First-principles data

crystal  space group  system  method  remark  result
Mg₃Ni₂Ga  #227  -  r²SCAN  -  bulk modulus 87 GPa
TaNb₃C₄(201) surface  #65  -  PBEsol  -  work function Φ 3.75 eV
MgV₂Ru₃  #123  neutral Vac_{V}  r²SCAN  -  change in total cell magnetization due to one vacancy 0.00 μB
Ga2SiTe  I-42d  (110) surface  the study of adsorption in HSE06 (starting from r2SCAN+rVV10's structures)  -  adsorption energy E_ads of H at the HSE06 level -0.26 eV
Nb₃SiN  #63  neutral V_{N}  r²SCAN  -  change in total cell magnetization due to one vacancy 0.00 μB
double perovskite barium indium niobate(100) surface  -  -  the study of adsorption in HSE06+D4 (starting from r2SCAN's structures)  -  E_ads of CO (HSE06+D4) -0.41 eV
CaThNb₂O₈  #5  -  r²SCAN  -  cell volume per atom 13.0 Å3/atom
MgCl₆(10-1) surface  #12  -  r2SCAN+rVV10  -  surface energy σ 0.22 J/m2
Dy2CdS4  Fd-3m  -  r2SCAN+rVV10  -  enthalpy of formation -1.95 eV atom⁻¹
La₂Sc₂Ge₂O(001) surface  #139  -  r2SCAN+rVV10  -  surface energy σ 0.90 J/m2
Pb₁₈TiSiO₂₂  #79  -  HSE06+D3  -  enthalpy of formation -1.29 eV atom⁻¹
Ag2PbHgTe3S  Cm  -  HSE06  -  calculated Eg 0.00 eV
TaFeB  #189  -  r²SCAN  -  modulus of rigidity 186 GPa; tensile modulus 452 GPa
Co₅Al₄Ge(110) surface  #123  -  learned potential, on a structure that it relaxed and DFT didn't  -  MLIP adsorption energy of H (MLIP-relaxed structure, no DFT relaxation) -0.65 eV
TcBe₄Cd₃Sn₈P₁₆  #82  -  r²SCAN  -  density ρ 4.48 g/cm^3; ΔE vs. competing phases 98 meV atom⁻¹; cohesive energy (E_coh) 3.45 eV atom⁻¹; total DOS at the Fermi energy 0.18 per eV per atom
CA2  #15  -  HSE06  -  calculated Eg 5.83 eV
Rb₃AgPb₄  #59  elements: metals  r²SCAN  -  minimum anti-site pair energy 1.09 eV
SrCu₂GeSe₄  #40  -  HSE06  -  calculated min. direct gap 1.85 eV; calculated band-gap energy (incl. SOC) 1.70 eV
Sc₂Ti₂N₃(001) surface  #12  -  r²SCAN  -  work function Φ 3.78 eV
BaCaBi₃  #52  -  r2SCAN+rVV10  -  enthalpy of formation -0.85 eV atom⁻¹
olivine-type Ca₂GeS₄  -  -  r²SCAN  -  cell volume per atom 25.4 Å3/atom
Na₂Sm₂Ti₃O₁₀(001) surface  #139  -  the study of adsorption in HSE06+D4 (starting from r2SCAN's structures)  -  E_ads of CO (HSE06+D4) -0.22 eV
AcTiO₃  #221  -  r2SCAN+rVV10  the magnetic order is undecided  maximum local moment m_max 0.30 μB; Js 0.00 T; magnitude of the spin polarisation of the Fermi-level density of states 0.00 %; energetic preference for ferromagnetism over the lowest-lying alternative ordering -2 meV per magnetic atom
cubic Laves phase TmIr₂(100) surface  -  -  r²SCAN  -  work function Φ 3.96 eV